Calculated properties

CS2 (space group Cmce), at 1.5 GPa
functional: HSE06+D3(BJ)
remark: doubtful: it includes the strain energy of another functional's geometry
enthalpy relative to the P42/mnm structure: -20.32 meV/atom